First-principles data

Task: estimate the optB86b-vdW result for Sn₆Se₂Te₃S [C2] (remark: doubtful: it includes the strain energy of another functional's geometry).
Answer: heat of formation -0.38 eV atom⁻¹